Simulation summary

When the band of the symmetric C-H stretch of CH3 bonded to three Mo (one mode per cell) at the reacting site before the step Me* + H* → CH4 (earlier: CH4 dissociates at a bond to H) on bare Mo(110) (1.1 nm² cell) is calculated with rev-vdW-DF2 (remark: not checked against measurements), the integrated IR absorption intensity per cell, polarised along the surface normal is 0.2 km/mol.
We ran r²SCAN+rVV10 on the band of the umbrella of CH3 bonded to N (6 modes per cell) at the reacting site after the step Al-O-H* + Hf(NMe2)4 → Al-O-Hf(NMe2)3* + HNMe2 (earlier: AlMe3 monomer binds at O-H and loses Me as CH4, then H2O replaces the grafted group's Me with OH, releasing CH4 (twice)) on (101)-oriented alpha-cristobalite SiO2 with 4.9 Q3 Si-OH surface sites per nm² (1.6 nm² per periodic cell) (remark: not checked against measurements; the product may have lower forms) and found that its integrated IR absorption intensity per cell, polarised along the surface normal is 17 km/mol.
We ran rev-vdW-DF2 on the band of the O-H stretch of hydrogen-bonded OH bonded to two Al and Ru (the lower in wavenumber of 2 such; one mode per cell) at the reacting site after the step O-H* + RuCp2 → O-Ru(C5H5)* + CpH on hydroxylated α-Al2O3(0001) surface with 15.3 bridging OH groups per nm² (1.4 nm² per periodic cell) (remark: not checked against measurements; the product may have lower forms) and found that its integrated IR absorption intensity per cell, polarised along the surface normal is 12 km/mol.
When the band of the antisymmetric Si-C stretch of CH3 bonded to Si (mixed with the rock of CH3 bonded to Si; 2 modes per cell) at the reacting site before the step Cl* + SiMe3* → SiMe3Cl (earlier: SiMe3Cl dissociates at its bond to Cl) on Ir(111) with no preadsorbed species (1.0 nm² per periodic cell) is calculated with r²SCAN+rVV10 (remark: not checked against measurements), the integrated IR absorption intensity per cell, polarised along the surface normal is 0.0 km/mol.